[PET-MAD-S 1.6 (machine-learned potential)] Ca4GaSb (space group P4/mmm, tetragonal): shear modulus (VRH average) = 16.98 GPa, Hill Young's modulus EH = 43.29 GPa, C11 = 49.28 GPa, C12 = 29.44 GPa, C13 = 15.45 GPa, C33 = 69.00 GPa
[PET-OMAD-S+D3(BJ) (machine-learned potential)] KLiMgTe2 (space group P3m1, trigonal): shear modulus (VRH average) = 15.18 GPa, Hill Young's modulus EH = 38.31 GPa, C11 = 49.23 GPa, C12 = 20.94 GPa, C13 = 15.07 GPa, C33 = 42.09 GPa